formula & case & theory & remark & result \\
\hline
amorphous In-Ga-Zn-O (In:Ga:Zn = 10:1:1) & In atom (bonded to 5 O; to 6 O without the defect; 3.38 Å from the defect) at an O vacancy holding one H (charge +1; as H on metal; the missing O was bonded to 4 In; nearest metals In at 2.0 Å, In at 2.5 Å, In at 2.6 Å, In at 3.4 Å and In at 4.2 Å) & LAK on r2SCAN geometries & such values missed their lab check, which had only other elements; a learned potential made the glass & ¹¹⁵In NQCC (C_Q) 232 MHz \\
amorphous In-Ga-Zn-O (In:Ga:Zn = 3:1:2) & In atom (bonded to 5 O; to 6 O without the defect; 2.12 Å from the defect) at an O vacancy (charge 0; the missing O was bonded to 4 In; nearest metals In at 2.0 Å, In at 2.1 Å, In at 2.2 Å, In at 2.6 Å and Ga at 3.5 Å) & r2SCAN & such values missed their lab check, which had only other elements; a learned potential made the glass; includes a lasting rearrangement of the glass & ¹¹⁵In NQCC (C_Q) 219 MHz; quadrupolar asymmetry parameter η_Q 0.63 \\
amorphous In-Zn oxide (In:Zn = 1:3) & In atom (bonded to 5 O; 2.94 Å from the defect) at an O vacancy holding one H (charge -1; as H on metal; the missing O was bonded to 1 In and 3 Zn; nearest metals In at 1.5 Å, Zn at 1.8 Å, Zn at 1.9 Å, Zn at 2.2 Å and In at 3.3 Å) & HSE06 on r2SCAN geometries & such values missed their lab check, which had only other elements; a learned potential made the glass; it may ionize in a larger cell; metals trap two of the electrons, and in HSE06 such forms are almost never as stable as charge +1 & ¹¹⁵In NQCC (C_Q) -230 MHz \\
amorphous In2O3 & In atom (bonded to 5 O; 3.50 Å from the defect) at an O vacancy (charge +2; the missing O was bonded to 3 In; nearest metals In at 2.3 Å, In at 2.3 Å, In at 2.6 Å, In at 3.0 Å and In at 3.5 Å) & HSE06 on r2SCAN geometries & such values missed their lab check, which had only other elements; a learned potential made the glass; includes a lasting rearrangement of the glass & ¹¹⁵In NQCC (C_Q) 257 MHz \\
amorphous In-Ga-Zn-O (In:Ga:Zn = 4:1:1) & In atom (bonded to 4 O; to 5 O without the defect; 2.07 Å from the defect) at an O vacancy with one H 3.2 Å away (charge -1; as H on metal; the missing O was bonded to 2 In, 1 Ga and 1 Zn; the metals nearest to the vacant site are Ga at 1.5 Å, In at 1.9 Å, In at 2.1 Å, Ga at 3.7 Å and In at 3.8 Å) & LAK on r2SCAN geometries & such values missed their lab check, which had only other elements; a learned potential made the glass; it may ionize in a larger cell; metals trap two of the electrons, and in HSE06 such forms are almost never as stable as charge +1; includes a lasting rearrangement of the glass; the sign means little, as η is near 1 & ¹¹⁵In NQCC (C_Q) 336 MHz \\
indium zinc oxide (amorphous, 1 In per 5 Zn) & In atom (bonded to 6 O; to 5 O without the defect; 3.92 Å from the defect) at interstitial H (charge -1; as H on metal; nearest metals Zn at 1.6 Å, Zn at 1.7 Å, Zn at 2.4 Å, Zn at 2.5 Å and In at 3.1 Å) & HSE06 on r2SCAN geometries & such values missed their lab check, which had only other elements; a learned potential made the glass; usually not the lowest form at this charge & ¹¹⁵In NQCC (C_Q) -126 MHz \\
indium gallium oxide (amorphous, 1 In per 2 Ga) & In atom (with a share of the trapped electrons; neighbours O at 2.13 and 2.17 Å; nearest metal Ga at 2.98 Å; 1.79 Å from the defect) at an O vacancy (charge 0; the missing O was bonded to 2 In and 2 Ga; nearest metals In at 1.8 Å, Ga at 2.1 Å, Ga at 2.1 Å, In at 2.6 Å and Ga at 3.3 Å) & HSE06 on r2SCAN geometries & such values missed their lab check, which had only other elements; a learned potential made the glass & ¹¹⁵In NQCC (C_Q) -497 MHz; quadrupolar asymmetry parameter η_Q 0.78 \\
indium zinc oxide (amorphous, 2 In per 1 Zn) & In atom (bonded to 6 O at 2.05 to 2.38 Å), quenched sample no. 3, free of defects & r2SCAN & such values missed their lab check, which had only other elements; a learned potential made the glass & ¹¹⁵In NQCC (C_Q) 200 MHz; quadrupolar asymmetry parameter η_Q 0.69 \\
amorphous In-Ga-Zn-O (In:Ga:Zn = 3:2:1) & In atom (bonded to 6 O; 3.58 Å from the defect) at an O vacancy holding one H (charge -1; as H on metal; the missing O was bonded to 1 In, 2 Ga and 1 Zn; nearest metals Ga at 1.8 Å, In at 1.9 Å, Ga at 2.3 Å, Zn at 2.3 Å and Ga at 3.5 Å) & HSE06 on r2SCAN geometries & such values missed their lab check, which had only other elements; a learned potential made the glass; metals trap two of the electrons, and in HSE06 such forms are almost never as stable as charge +1 & ¹¹⁵In NQCC (C_Q) 152 MHz \\
amorphous In-Ga oxide (In:Ga = 2:1) & In atom (bonded to 6 O; 3.77 Å from the defect) at an O vacancy (charge +2; the missing O was bonded to 2 In and 1 Ga; nearest metals Ga at 1.9 Å, In at 2.5 Å, In at 2.8 Å, In at 3.2 Å and In at 3.6 Å) & HSE06 on r2SCAN geometries & such values missed their lab check, which had only other elements; a learned potential made the glass; includes a lasting rearrangement of the glass & ¹¹⁵In NQCC (C_Q) -343 MHz \\
amorphous In-Ga oxide (In:Ga = 1:1) & In atom (bonded to 6 O; 3.68 Å from the defect) at an O vacancy holding one H (charge +1; as H on metal; the missing O was bonded to 1 In and 2 Ga; nearest metals Ga at 1.6 Å, In at 2.1 Å, Ga at 2.1 Å, In at 3.5 Å and Ga at 3.7 Å) & HSE06 on r2SCAN geometries & such values missed their lab check, which had only other elements; a learned potential made the glass & ¹¹⁵In NQCC (C_Q) -214 MHz \\
amorphous In-Ga-Zn-O (In:Ga:Zn = 2:3:1) & In atom (neighbours O at 2.07, 2.09, 2.19, 2.20 and 2.21 Å; nearest metal Ga at 3.22 Å; 1.98 Å from the defect) at an O vacancy (charge +2; the missing O was bonded to 1 In and 2 Ga; nearest metals Ga at 2.0 Å, In at 2.0 Å, Ga at 3.0 Å, Ga at 3.1 Å and Ga at 3.5 Å) & r2SCAN & such values missed their lab check, which had only other elements; a learned potential made the glass & ¹¹⁵In NQCC (C_Q) 181 MHz; quadrupolar asymmetry parameter η_Q 0.73 \\